{"compound": "InTiF4", "space_group": "Pnma, orthorhombic", "method": "r2SCAN+U", "formation enthalpy [eV atom⁻¹]": -3.07}
{"compound": "Cu5NbO4", "space_group": "Immm, orthorhombic", "method": "DFT-r2SCAN", "formation enthalpy [eV atom⁻¹]": -0.98}
{"compound": "Mo3PtP5", "space_group": "Pnma, orthorhombic", "system": "spin-paired calculation", "method": "r2SCAN+rVV10", "formation enthalpy [eV atom⁻¹]": -0.38}
{"compound": "CSb3", "space_group": "C2/m, monoclinic", "method": "r2SCAN+rVV10", "formation enthalpy [eV atom⁻¹]": 0.67}
{"compound": "Fe2Nb4O13", "space_group": "C2/m", "method": "r2SCAN+U+rVV10", "formation enthalpy [eV atom⁻¹]": -2.62}
{"compound": "La2PdIrO6", "space_group": "Pbca, orthorhombic", "method": "DFT-r2SCAN", "formation enthalpy [eV atom⁻¹]": -2.21}
{"compound": "HgSiS2F6", "space_group": "P-1, triclinic", "method": "HSEsol", "formation enthalpy [eV atom⁻¹]": -2.06}
{"compound": "HfGe3", "space_group": "Imma, orthorhombic", "method": "DFT-r2SCAN", "formation enthalpy [eV atom⁻¹]": -0.31}
{"compound": "Co2HfO6", "space_group": "P-31m, trigonal", "method": "DFT-r2SCAN", "formation enthalpy [eV atom⁻¹]": -1.93}
{"compound": "SrZnGa2S5", "space_group": "P1", "method": "DFT-r2SCAN", "formation enthalpy [eV atom⁻¹]": -1.22}
{"compound": "Ir3WO8", "space_group": "Immm, orthorhombic", "method": "DFT-r2SCAN", "formation enthalpy [eV atom⁻¹]": -1.26}
{"compound": "LaYCrO6", "space_group": "P-1, triclinic", "method": "DFT-r2SCAN", "formation enthalpy [eV atom⁻¹]": -3.05}